{"formula": "hübnerite (manganese tungstate)", "xc": "r2SCAN+rVV10, with HSE06's ε∞", "εs": 15.2, "expt.": "static permittivity 14.8 (wolframite, ceramic, at microwave frequency)"}